First-principles data

Compound  Case  Functional  Remark  Result
Ru(0001)-p(2×2)-O (θ = 1/4, hcp sites)  N atom (in C6H18HfN3; bonded to 2 C and Hf; one of 2 alike) of the adsorbed product of the step Hf(NMe2)4 → Hf(NMe2)3* + NMe2*, at a coverage of 0.99/nm²  r²SCAN ΔSCF on r²SCAN+rVV10 geometries  not checked against measurements; the product may have lower forms  N 1s XPS binding energy shift due to initial-state effects, relative to N attached to 2 C and Hf in TDMAH vapor, with the surface's pre-adsorption work function added 1.60 eV
pristine molybdenum (110) substrate  N atom (in C8H24N4Ta; bonded to 2 C and Ta; one of 2 alike) of reacted Ta(NMe2)5 (split into C8H24N4Ta (on Mo) and C2H6N (on Mo)), at a coverage of 0.89/nm²  r²SCAN ΔSCF on r²SCAN+rVV10 geometries  not checked against measurements; other products may be lower  initial-state part of the N 1s shift (relative to N bonded to 2 C and Ta in gaseous Ta(NMe2)5, the mean over its unlike such atoms, after adding the adsorbate-free surface's work function) 1.53 eV
uncovered (111) face of CoSi2 with a terminal silicon–cobalt–silicon trilayer  N atom (in C6H18N3Sn; bonded to 2 C and Sn) of reacted Sn(NMe2)4 (split into C6H18N3Sn (on Co and Si) and C2H6N (on Si)), at a coverage of 0.91/nm²  r²SCAN ΔSCF on r²SCAN+rVV10 geometries  not checked against measurements; other products may be lower  N 1s core-level shift excluding final-state screening (vs. N coordinated to 2 C and one Sn in Sn(NMe2)4 gas, adsorbate-free substrate work function added) 1.94 eV
O-terminated TiN(111) (1 ML of O on the sites of the next N layer, with H on one third of the O atoms)  N atom (in C6H19N2Si, which has no bond to the surface; bonded to 2 C and Si) of reacted SiMe2(NMe2)2 (turned into C6H19N2Si (with H from the slab, with no bond to the surface)), at a coverage of 1.08/nm²  r²SCAN ΔSCF on r²SCAN+rVV10 geometries  its lab check passed, but had no case like this; an idealized termination; other products may be lower  initial-state contribution to the N 1s core-level shift relative to the substrate peak 1.09 eV
low-cristobalite SiO2 (101) facet terminated by single silanols at 4.9/nm²  N atom (in Cl2H2MoNO; bonded to 2 H and Mo; donating an H bond to O) of the adsorbed product of the step O-MoOCl3* + NH3 → O-MoOCl2(NH2)* + HCl (earlier: MoOCl4 binds at O-H and loses Cl as HCl), at a coverage of 0.61/nm²  r²SCAN ΔSCF on r²SCAN+rVV10 geometries  not checked against measurements; the product may have lower forms  initial-state term of ΔEB(N 1s) relative to N attached to 3 H in NH3 gas 1.95 eV
β-Si3N4(0001) (6.0 NH2/nm², 6.0 NH/nm²)  N atom (in F4H3MoN2; bonded to H, N and Mo) of the adsorbed product of the step N-MoF5* + N2H4 → N-MoF4(NHNH2)* + HF (earlier: MoF6 binds at N-H and loses F as HF), at a coverage of 0.67/nm²  r²SCAN ΔSCF on r²SCAN+rVV10 geometries  not checked against measurements; the product may have lower forms  N 1s BE shift due to initial-state effects (ref. N bound to 2 H and N in N2H4 vapour) 0.11 eV
SiO2/4H-SiC(11-20) structure after nitridation  N atom (bonded to 3 Si at 1.76 to 1.79 Å; 1.8 Å from the defect's centre; 0.9 Å into the 4H-SiC from the interface) at a Si dangling bond (backed by two C and one N) (charge 0; spin moment 1 μB; 0.7 Å into the 4H-SiC from the interface) in a stack  PBEsol ΔSCF on HSE06 geometries  atoms' shifts narrowly missed their lab check; one small model of the interface  initial-state contribution to the N 1s core-level shift relative to the same atom without the defect 0.07 eV; final-state term of ΔEB(N 1s) relative to the same atom in the defect-free model -0.09 eV
bare NiAl(110)  N atom (bonded to 3 C and Al) of intact adsorbed AlH3(NMe3), coverage 1.08 per nm²  r²SCAN ΔSCF on r²SCAN+rVV10 geometries  not checked against measurements  initial-state part of the N 1s shift (relative to N bonded to 3 C and Al in gaseous AlH3(NMe3), after adding the adsorbate-free surface's work function) 1.49 eV
Si(111), with one H on each top Si atom  N atom (in N2, which has no bond to the surface; bonded to N; one of 2 alike) of reacted N2O (split into N2 (with no bond to the surface) and O (on Si)), coverage 0.87 per nm²  r²SCAN ΔSCF on r²SCAN+rVV10 geometries  not checked against measurements; other products may be lower  initial-state part of the N 1s XPS chemical shift relative to nitrogen bonded to one neighboring nitrogen in N2O vapor 0.04 eV
clean C54 TiSi2(001) surface  N atom (bonded to H and 2 Si) of intact adsorbed SiMe3(NHSiMe3), at a coverage of 0.64/nm²  r²SCAN ΔSCF on r²SCAN+rVV10 geometries  not checked against measurements; the thin slab distorts; the surface is metastable, as it has a lower form; a bond of the surface opens  initial-state part of the N 1s shift (relative to N bonded to H and 2 Si in gaseous SiMe3(NHSiMe3), after adding the adsorbate-free surface's work function) 0.85 eV
bare AlN(10-10)  surface N atom (bonded to 2 Al, and to S of the adsorbate; 0.4 Å above the adsorbate-free surface's top heavy atom) beside reacted SF6 (split into F3S (on N) and 3 × F (on Al)), coverage 1.08 per nm²  r²SCAN ΔSCF on r²SCAN+rVV10 geometries  its lab check passed, but had no case like this; other products may be lower  initial-state contribution to the N 1s core-level shift relative to the substrate peak 3.63 eV
pristine iridium (111) substrate  N atom (bonded to 2 C and Ti) of intact adsorbed Ti(NMe2)4, at a coverage of 0.98/nm²  r²SCAN ΔSCF on r²SCAN+rVV10 geometries  not checked against measurements  initial-state part of the N 1s shift (relative to N bonded to 2 C and Ti in gaseous Ti(NMe2)4, after adding the adsorbate-free surface's work function) 2.21 eV